{"formula": "hydroxylated α-cristobalite SiO2(101) (single silanols, 4.9 OH/nm²)", "case": "band of the Si-O stretch of O bonded to Ru and Si (mixed with the bend of OH bonded to Ru and Si; one mode per cell) at the reacting site after the step O-Ru(EtCp)* + N2H4 → O-Ru(NHNH2)* + EtCpH (earlier: Ru(EtCp)(dmpd) binds at O-H and loses dmpd as Hdmpd; dmpd = 2,4-dimethylpentadienyl), 1.6 nm² cell", "xc": "r2SCAN+rVV10", "remark": "not checked against measurements; the product may have lower forms", "IR intensity per cell with the field normal to the surface [km/mol]": 84}